First-principles data

Calculations on the reactant complex of the gas-phase reaction CH3C(O)OH + Si(OCH3)(OSiH3)3 → CH3OH + Si(OSiH3)3(OC(O)(CH3)) (singlet; second reactant: a molecular model of a methoxy group; surface modeled: silica) with ωB97X-D3(BJ) yield a H-O distance (bond that the reaction breaks) of 0.99 Å, a H-O Mayer bond order (bond that the reaction breaks) of 0.92, a Si-O distance (bond that the reaction breaks) of 1.65 Å, a Si-O Mayer bond order (bond that the reaction breaks) of 1.09, a H-O distance (bond that the reaction forms) of 1.71 Å and a H-O Mayer bond order (bond that the reaction forms) of 0.08.
With r2SCAN ΔSCF on r2SCAN+rVV10 geometries, we obtain for a Hf atom (bonded to 4 O, and to Mo of the surface) of intact adsorbed Hf(OMe)4 on bare (110)-oriented molybdenum surface (surface coverage 0.89 nm⁻²) (remark: not checked against measurements; less sure for a transition metal in a compound) a core-level Hf 4f7/2 binding-energy shift (relative to Hf bonded to 4 O in gaseous Hf(OMe)4, after adding the adsorbate-free surface's work function) of -1.73 eV, an initial-state part of the Hf 4f7/2 shift (relative to Hf bonded to 4 O in gaseous Hf(OMe)4, after adding the adsorbate-free surface's work function) of 1.31 eV and a final-state (screening) part of the Hf 4f7/2 shift (relative to Hf bonded to 4 O in gaseous Hf(OMe)4, after adding the adsorbate-free surface's work function) of -3.04 eV.